First-principles data

Calculations on the gas-phase protolysis Ir(EtCp)(CO)2 + CH3OH → Ir(CH3O)(CO)2 + EtCpH (EtCpH: 1-ethylcyclopentadiene) with PBE0-D3(BJ)//ωB97X-D3(BJ) (remark: the same calculation in ωB97M-V missed its lab check on activation energies; the saddle lies below the separated products; part of the path wasn't followed, so the barrier may be higher) yield an activation enthalpy ΔH‡ at 298 K for the singlet pathway from isolated reactants of 83.5 kJ mol⁻¹. Calculations on gas-phase ligand exchange between RuOF4 and SiH2I2 to form RuOF3I and SiH2FI with ωB97M-V//ωB97X-D3(BJ) (remark: not checked against measurements) yield an activation enthalpy ΔH‡ at 298 K for the singlet pathway from isolated reactants of 22.7 kJ mol⁻¹. Calculations on the gas-phase abstraction SiCl4 + GeH3 → SiCl3 + GeH3Cl with PW6B95-D3(BJ)//ωB97X-D3(BJ) (remark: the same calculation in ωB97M-V missed its lab check on activation energies) yield an activation enthalpy at 298 K relative to the separated reactants on the doublet surface of 67.5 kJ mol⁻¹. Calculations on H + Ta(CH3O)5 → H2 + Ta(CH3O)4(HCHO) (abstraction, gas phase) with r2SCAN-D4//ωB97X-D3(BJ) (remark: the same calculation in ωB97M-V missed its lab check on activation energies) yield an activation enthalpy at 298 K relative to the separated reactants on the doublet surface of -9.6 kJ mol⁻¹.